Crystal & Symmetry & System & Method & Remark & Formation energy [eV] \\
\hline
marcasite-type NiSb$_2$ & - & neutral native Sb interstitial (Sb$_{i}$), 24-atom cell, Ni-rich & SCAN & doubtful: it includes the strain energy of another functional's geometry & 2.60 \\
Cd2SSe & P-4m2 & neutral S vacancy, under +3% of biaxial strain in the (001) plane, 32-atom cell, from the pure elements & PW91 & doubtful: it includes the strain energy of another functional's geometry & 2.31 \\
Si$_2$CGe & R3m & neutral Ge-on-Si antisite defect (GeSi) (4-fold site), 28-atom cell, from the pure elements & RPBE & doubtful: it includes the strain energy of another functional's geometry & 0.83 \\
PtPdSe2S2 & P21/c & neutral Se-on-S antisite, 24-atom cell, from the pure elements & rev-vdW-DF2 & - & 0.21 \\
TlAlSSe & R3m & neutral Al-on-Se antisite defect (AlSe), 28-atom cell, from the pure elements & PET-OMat-S (machine-learned potential) & - & 3.06 \\
Mg$_4$SnGeSi$_2$N$_8$ & P1 & neutral missing Mg atom (VMg) (site 2 of 4), 32-atom cell, from the pure elements & PET-OMat-S (machine-learned potential) & - & 6.33 \\
NaMnAs & P4/nmm & neutral Na-on-As antisite defect (NaAs), 24-atom cell, from the pure elements & MACE-MPA-0 (machine-learned potential) & - & 3.48 \\
ordered ZnS$_{0.75}$Se$_{0.25}$ & P3m1 & neutral missing S atom (VS) (site 1 of 3), 32-atom cell, from the pure elements & DFT-PBEsol & - & 3.90 \\
HfNbN$_2$ & P3m1 & neutral O interstitial defect (O$_{i}$), 36-atom cell, from the pure elements & MACE-MPA-0 (machine-learned potential) & - & 0.03 \\
ordered WS$_{0.5}$Se$_{1.5}$ & P3m1 & neutral Li interstitial defect (Li$_{i}$), 24-atom cell, from the pure elements & DFT-PBEsol & doubtful: it includes the strain energy of another functional's geometry & -0.09 \\
CaC2-type LaC$_2$ & - & neutral native C interstitial (C$_{i}$), 24-atom cell, C-rich & WC & doubtful: it includes the strain energy of another functional's geometry & 1.60 \\
ordered In$_{0.25}$Ga$_{0.75}$As & P$\bar{4}$m2 & neutral missing Ga atom (VGa) (site 2 of 2), 32-atom cell, from the pure elements & MACE-MPA-0 (machine-learned potential) & - & 2.22 \\
Cs$_3$RbBr$_2$I$_2$ & R$\bar{3}$m & neutral missing Br atom (VBr), 32-atom cell, from the pure elements & DFT-PBE & doubtful: it includes the strain energy of another functional's geometry & 4.07 \\
ordered Ge$_{0.5}$Si$_{0.5}$O$_2$ & C222$_1$ & neutral F interstitial defect (F$_{i}$), 24-atom cell, from the pure elements & SevenNet-l3i5 (machine-learned potential) & - & 0.03 \\
CoNi$_3$Si$_8$ & Pm$\bar{3}$m & neutral Ni-on-Si antisite defect (NiSi), 24-atom cell, from the pure elements & DFT-PBEsol & - & 0.51 \\
InGa$_2$P$_3$ & P3m1 & neutral missing P atom (VP) (next to 4 Ga), 24-atom cell, from the pure elements & DFT (r2SCAN) & - & 3.55 \\
δ3-MoN & - & neutral missing Mo atom (VMo) (site 1 of 2), 32-atom cell, N-rich & PET-OMAD-S (machine-learned potential) & - & 0.27 \\
CuBiOTe & P4/nmm & neutral Cu-on-Te antisite defect (CuTe), 32-atom cell, from the pure elements & DFT (r2SCAN) & doubtful: it includes the strain energy of another functional's geometry & 2.55 \\
InGa$_2$Al$_3$N$_6$ & Pm & neutral N-on-Al antisite defect (NAl) (site 3 of 3), 24-atom cell, from the pure elements & DFT-PBEsol & - & 8.37 \\
R8 Ge & R$\bar{3}$ & neutral vacancy (VGe) (site 2 of 2), 32-atom cell, from the pure elements & GFN1-xTB (tight binding) & - & 0.28 \\
BaTiO$_3$ & Pm & neutral missing Ti atom (VTi), 30-atom cell, from the pure elements & MACE-MPA-0 (machine-learned potential) & - & 13.47 \\
NaLiNb$_2$O$_6$ & R3 & neutral missing Li atom (VLi), 40-atom cell, from the pure elements & MACE-MPA-0+D3(BJ) (machine-learned potential) & - & 4.55 \\
InGa$_2$AlO$_6$ & Cm & neutral missing O atom (VO) (next to 1 Al and 2 Ga), 30-atom cell, from the pure elements & DFT-PBE & doubtful: it includes the strain energy of another functional's geometry & 5.18 \\
ZnSnN$_2$ & R3m & neutral H interstitial defect (H$_{i}$), 28-atom cell, from the pure elements & DFT (LDA) & doubtful: it includes the strain energy of another functional's geometry & -0.66 \\